At the DFT (r2SCAN) level, the vacancy–titanium complex (V_O–Ti_Hf) in ferroelectric orthorhombic hafnia (ground-state configuration in each charge state) (remark: its two charges lie on unlike sites or axes; not checked against measurements) shows a transition level ε(+1/-1) measured from the VBM of 3.46 eV, a pressure coefficient of the (+1/-1) charge transition level with respect to the valence band edge of 3 meV/GPa and a ∂(E_CBM − ε(+1/-1))/∂P of 8 meV/GPa.

At the HSEsol level, lanthanum replacing hafnium (La_Hf) in zircon-type hafnium orthosilicate (ground-state configuration in each charge state) (remark: not checked against measurements) shows a transition level ε(+1/0) measured from the VBM of 0.29 eV, a pressure coefficient of the (+1/0) charge transition level with respect to the valence band edge of -4 meV/GPa and a ∂(E_CBM − ε(+1/0))/∂P of 27 meV/GPa.

At the DD-RSH-CAM level, Sb on Ga's site in ZnInGaO4 (R3m) (remark: the host's gap may be too wide) shows a transition level ε(+2/0) measured from the VBM of 3.95 eV and a transition level ε(+2/0) measured down from the CBM of 0.52 eV.

At the hybrid DFT (HSE06) level, an interstitial silver atom (Ag_i) in polar orthorhombic zirconium dioxide (remark: a lower state may be missing; the carriers may be the host's own; less sure for a partly filled d or f shell; the host's gap may be too narrow; this method missed its lab check) shows a transition level ε(+3/+2) measured from the VBM of 0.87 eV, a transition level ε(+3/+2) measured down from the CBM of 4.66 eV, a transition level ε(+2/+1) measured from the VBM of 1.34 eV, a transition level ε(+2/+1) measured down from the CBM of 4.18 eV, a transition level ε(+1/-1) measured from the VBM of 4.36 eV and a transition level ε(+1/-1) measured down from the CBM of 1.17 eV.

According to hybrid DFT (HSE06), Ge on N's site in wurtzite GaN (P63mc) (net spin 2 μB at charge +3 and 3 μB at charge +2) (remark: one charge is never the lowest (negative U); the same atoms are lower as another defect; the spin is unsure) has a transition level ε(+3/+2) measured from the VBM of 0.24 eV and a transition level ε(+3/+2) measured down from the CBM of 2.97 eV.

According to hybrid DFT (HSE06), an interstitial iridium atom (Ir_i) in 4H-silicon carbide (ground-state configuration in each charge state) (remark: not checked against measurements) has a transition level ε(0/-1) measured from the VBM of 1.92 eV, a pressure coefficient of the (0/-1) charge transition level with respect to the valence band edge of -6 meV/GPa and a ∂(E_CBM − ε(0/-1))/∂P of 9 meV/GPa.

At the hybrid DFT (HSE06) level, Ge_Sn in free-standing monolayer SnO (remark: the defect holds the carrier little better than the perfect sheet does; an unsure charge correction; such values missed their lab check) shows a transition level ε(-1/-2) measured from the VBM of 3.75 eV, a transition level ε(-1/-2) measured down from the CBM of 0.24 eV and a (-1/-2) transition level referenced to vacuum of -2.35 eV.

According to hybrid DFT (HSE06), Ti_i (intralayer) in free-standing monolayer 2H-MoS2 (remark: the same atoms are lower as another defect; such values missed their lab check) has a transition level ε(+1/0) measured from the VBM of 0.51 eV, a transition level ε(+1/0) measured down from the CBM of 1.71 eV, a (+1/0) transition level referenced to vacuum of -5.87 eV, a transition level ε(0/-1) measured from the VBM of 1.72 eV, a transition level ε(0/-1) measured down from the CBM of 0.51 eV and a (0/-1) transition level referenced to vacuum of -4.66 eV.